Calculated properties

gaseous V(OH)⁻, anion of: hydroxovanadium
functional: ωB97M-V//ωB97X-D3(BJ)
GS spin multiplicity: 4

N-doped amorphous Ga-Zn-O (one N_O, Ga:Zn = 1:2), on the site of a host O formerly bound to Zn (1.90 Å), Zn (1.92 Å), Zn (1.95 Å) and Zn (2.04 Å)
functional: hybrid DFT (HSE06)
remark: a learned potential made the glass; not checked against measurements, and a related check on crystals missed; a single hole may be bound too weakly; one site in one model
E_c − ε(+/0): 1.55 eV
E_c − ε(0/-): 1.18 eV
ε(+/0) − E_v: 1.36 eV
ε(0/-) − E_v: 1.73 eV